{"compound": "Mg2GeSiO6", "space_group": "R3", "system": "neutral Ge vacancy, 40-atom cell, from the pure elements", "method": "LDA", "remark": "doubtful: it includes the strain energy of another functional's geometry", "formation energy E_f [eV]": 11.13}
{"compound": "Mg2SnGeO6", "space_group": "R3", "system": "neutral Sn-on-Ge antisite, 40-atom cell, from the pure elements", "method": "r2SCAN", "remark": "doubtful: it includes the strain energy of another functional's geometry", "formation energy E_f [eV]": -0.17}
{"compound": "AlP (aluminum phosphide)", "space_group": "I-4m2", "system": "neutral vacancy on the phosphorus sublattice (V_P), -2% biaxial (001) strain, 32-atom supercell, Al-rich conditions", "method": "PBE+D3(BJ)", "remark": "doubtful: it includes the strain energy of another functional's geometry", "formation energy E_f [eV]": 2.86}
{"compound": "SiO2 (silica)", "space_group": "I41/amd", "system": "neutral vacancy on the silicon sublattice (V_Si), 30-site supercell, μ_Si at the Si-rich limit", "method": "PBEsol", "formation energy E_f [eV]": 14.18}
{"compound": "Ta2Br5Cl3", "space_group": "Cm", "system": "neutral Br vacancy (site 2 of 3), 30-atom cell, from the pure elements", "method": "PBE+D3(BJ)", "formation energy E_f [eV]": 2.35}
{"compound": "high-temperature tetragonal niobium oxyphosphate", "system": "neutral oxygen self-interstitial (O_i), 28-atom cell, chemical potentials of the pure elements", "method": "revTPSS", "remark": "doubtful: it includes the strain energy of another functional's geometry", "formation energy E_f [eV]": 1.76}
{"compound": "niobium indium carbide MAX phase", "space_group": "P63/mmc", "system": "neutral niobium-on-indium antisite defect (Nb_In), 32-atom cell, chemical potentials of the pure elements", "method": "PBE", "formation energy E_f [eV]": 0.67}
{"compound": "ordered Ga0.75Al0.25As0.25Sb0.75", "space_group": "R3m", "system": "neutral vacancy on the gallium sublattice (V_Ga) (site 2 of 3), (0001) biaxial strain ε = -1.5% (indexed on the ordered crystal's axes), 32 atoms per cell, elemental reference states", "method": "PET-MAD-S 1.6 (machine-learned potential)", "formation energy E_f [eV]": 2.00}